Within r²SCAN, Li2SOH2 in Pmn21 is found to have an electron effective mass of 0.73 m0.
Within PBEsol+D3, BaBF5 in Pmn21 is found to have an electron effective mass of 0.57 m0.
Within SCAN+rVV10, Na2CdBr2Cl2 in Cmmm is found to have an electron effective mass of 0.37 m0.
Cr2Cu2SbS6 in C2/m was studied in LDA, where its electron effective mass equals 0.58 m0.